LaP2 (Cc) was studied in r²SCAN, where its electron Frohlich coupling equals 0.520, its electron polaron binding equals 15 meV, its electron polaron mass equals 0.68 m_e, its hole Frohlich coupling equals 0.555, its hole polaron binding equals 16 meV and its hole polaron mass equals 0.80 m_e. Within r2SCAN+rVV10, Pt2Te3 (R-3m) is found to have a states at Fermi level with spin-orbit coupling of 0.26 per eV per atom.